PBEsol on HSE06 geometries predicts that the (Ge(Al)–V(Al)) defect complex in alpha-Al₂O₃ in R-3c (charge +1, spin 3/2, about C3 symmetry, nucleus: Ge with 6 O at 1.86 to 1.94 Å, part of the defect, 3.82 Å from the atom with the most spin) (remark: a state with opposed spins is lower; the ground state is unsure) has a germanium-73 quadrupole coupling constant (QCC) of -5.27 MHz and a net unpaired spin inside the atomic Voronoi polyhedron of -0.001 electrons. HSE06 hybrid DFT predicts that the (B(Si)–Ge(Si)) defect complex in alpha-quartz SiO₂ in P3₂21 (charge 0, spin 1/2, about C1 symmetry, nucleus: Ge with 4 O at 1.72 to 1.77 Å, part of the defect, 1.77 Å from the atom with the most spin) has a germanium-73 quadrupole coupling constant (QCC) of -10.9 MHz, a η of 0.84, a net unpaired spin inside the atomic Voronoi polyhedron of -0.006 electrons, an integrated s spin density inside the atomic PAW sphere of -0.007 electrons, a spin-up minus spin-down p occupation in the atom's PAW sphere of -0.014 electrons and an atomic d spin population ρd (PAW sphere) of 0.007 electrons. PBEsol on HSE06 geometries predicts that the point defect N(O) in α-quartz GeO₂ (charge 0, spin 1/2, about C1 symmetry, nucleus: Ge with 3 O at 1.74 to 1.75 Å and 1 N at 1.82 Å, 1.82 Å from the atom with the most spin, mean of 2 alike) has a germanium-73 quadrupole coupling constant (QCC) of 17.0 MHz and a net unpaired spin inside the atomic Voronoi polyhedron of 0.002 electrons.